* rhombohedral SiBCP (R3m): TASK calculated Eg,dir^TASK − Eg,fund^TASK 2.02 eV
* reidite (ZrSiO4) (I41/a): TASK calculated Eg,dir^TASK − Eg,fund^TASK 0.06 eV
* tetragonal AgCuAl₂Se₄ (I4̄2m): TASK calculated Eg,dir^TASK − Eg,fund^TASK 0.00 eV
* tetragonal beryllium silicate (I4̄2d): TASK calculated Eg,dir^TASK − Eg,fund^TASK 0.06 eV
* tetragonal Ba₃PtO₄ (I4/mmm): TASK calculated Eg,dir^TASK − Eg,fund^TASK 0.04 eV
* delafossite CuAlO2 (R-3m): TASK calculated Eg,dir^TASK − Eg,fund^TASK 0.61 eV
* SrAcAlTiO6 (P4/nmm): TASK calculated Eg,dir^TASK − Eg,fund^TASK 0.00 eV
* wurtzite indium nitride (P6₃mc): TASK calculated Eg,dir^TASK − Eg,fund^TASK 0.00 eV
* rhombohedral Li₃Ta₈Ir₈Al₃Sn₅ (R3m): TASK calculated Eg,dir^TASK − Eg,fund^TASK 0.00 eV
* Fe2TaGa (Fm-3m): TASK calculated Eg,dir^TASK − Eg,fund^TASK 0.04 eV
* SnSiF6 (R-3m): TASK calculated Eg,dir^TASK − Eg,fund^TASK 0.26 eV
* tetragonal HfZrRu₄Si₂ (P4/mmm): TASK calculated Eg,dir^TASK − Eg,fund^TASK 0.00 eV
* rhombohedral AgPaO₃ (R3̄c): TASK calculated Eg,dir^TASK − Eg,fund^TASK 0.15 eV
* rhombohedral boron suboxide (R3̄m): TASK calculated Eg,dir^TASK − Eg,fund^TASK 0.00 eV
* Ga3Cl7 (Pna21): TASK calculated Eg,dir^TASK − Eg,fund^TASK 0.00 eV
* orthorhombic MgGaAlO₄ (Imma): TASK calculated Eg,dir^TASK − Eg,fund^TASK 0.00 eV
* cubic RbBaScMoO₆ (F4̄3m): TASK calculated Eg,dir^TASK − Eg,fund^TASK 0.04 eV
* rhombohedral TlDy₂InSe₄ (R3̄m): TASK (remark: 4f levels left out) calculated Eg,dir^TASK − Eg,fund^TASK 1.02 eV
* rhombohedral Li₃Ti₃V₅Co₈Si₈ (R3m): TASK calculated Eg,dir^TASK − Eg,fund^TASK 0.00 eV
* orthorhombic Ba₃Nd₂Ag₂O₅Te₂ (Cmc2₁): TASK (remark: 4f levels left out) calculated Eg,dir^TASK − Eg,fund^TASK 0.00 eV
* tetragonal Be₂GeSiN₄ (I4̄2m): TASK calculated Eg,dir^TASK − Eg,fund^TASK 0.00 eV
* HfZrFe4Si2 (P4/mmm): TASK calculated Eg,dir^TASK − Eg,fund^TASK 0.00 eV
* pyrite-type platinum pernitride: TASK calculated Eg,dir^TASK − Eg,fund^TASK 0.29 eV
* trigonal Hf₂ZrOs₄Ir₂Al₂Si (P3̄m1): TASK calculated Eg,dir^TASK − Eg,fund^TASK 0.34 eV